Simulation summary

Calculations on CuLi15Ni4O32P8 in P1 (gap: HSE06, wavelength: 589, thickness: 500) with r2SCAN+U with independent particles and HSE06's gap, at long wavelengths yield a long-wave refractive index by independent particles of 1.60 and a long-wave birefringence by independent particles of 0.021.